Computed values

crystal; symmetry; expt.; method; result
CuCoPu2O8; Cmmm; -; r2SCAN+U shifted to the HSE06 gap; "real part of the refractive index for E ∥ a at 589 nm 2.52; refractive index for 589 nm light polarised parallel to the b-axis 3.25; refractive index n in the crystallographic c direction at λ = 589 nm 2.95"
LiInTeS; Cc; -; r2SCAN+rVV10 shifted to the HSE06 gap; "refractive index for 589 nm light polarised at an angle of 4° to the a-axis 2.62; refractive index for 589 nm light polarised parallel to the b-axis 2.64; refractive index n for 589 nm light polarised almost normal to the a–b plane 2.68"
Br4 Cl2 Cs2 Mn1; No. 139; -; r2SCAN+U+rVV10 shifted to the HSE06 gap; "ordinary refractive index at 589 nm 2.31; refractive index n in the crystallographic c direction at λ = 589 nm 2.59"
Au1 La1 O1 Te1; No. 129; -; r2SCAN shifted to the HSE06 gap; "ordinary refractive index at 589 nm 3.47; refractive index n in the crystallographic c direction at λ = 589 nm 3.59"
F5 Lu1 Mn1; No. 15; -; r2SCAN+U shifted to the HSE06 gap; "index of refraction at 589 nm for light polarized 3° from the c-axis 1.46; refractive index at 589 nm for light polarized almost perpendicular to the bc plane 1.48; refractive index for 589 nm light polarised parallel to the b-axis 1.48"
InPuCl4; C2/c; -; r2SCAN+rVV10 shifted to the HSE06 gap; "refractive index for 589 nm light polarised parallel to the b-axis 1.91; refractive index n for 589 nm light polarised almost normal to the a–b plane 1.91; refractive index for 589 nm light polarised at an angle of 10° to the a-axis 1.95"
As1 Mg2 Na2 P1; No. 99; -; r2SCAN shifted to the HSE06 gap; "ordinary refractive index at 589 nm 3.06; refractive index n in the crystallographic c direction at λ = 589 nm 2.86"
Cd1 Hf1 O3; No. 62; -; r2SCAN shifted to the HSE06 gap; "real part of the refractive index for E ∥ a at 589 nm 2.13; refractive index for 589 nm light polarised parallel to the b-axis 2.12; refractive index n in the crystallographic c direction at λ = 589 nm 2.14"
Li14 Mn2 S9; No. 147; -; r2SCAN shifted to the HSE06 gap; "ordinary refractive index at 589 nm 2.01; refractive index n in the crystallographic c direction at λ = 589 nm 2.00"
I6 Ir1 V1; No. 162; -; r2SCAN+U+rVV10 shifted to the HSE06 gap; "ordinary refractive index at 589 nm 2.68; refractive index n in the crystallographic c direction at λ = 589 nm 2.53"
B2 Ca1 F8; No. 12; B2 Ca1 F8 (Pbca): refractive index 1.36 (single crystal, at 589 nm, middle principal value); r2SCAN+rVV10 shifted to the HSE06 gap; "refractive index for 589 nm light polarised parallel to the b-axis 1.39; refractive index for 589 nm light polarised at an angle of 37° to the a-axis 1.40; index of refraction at 589 nm for light polarized 16° from the c-axis 1.41"
Cu1 K1 La2 S4; No. 63; -; r2SCAN+rVV10 shifted to the HSE06 gap; "real part of the refractive index for E ∥ a at 589 nm 2.50; refractive index for 589 nm light polarised parallel to the b-axis 2.45; refractive index n in the crystallographic c direction at λ = 589 nm 2.61"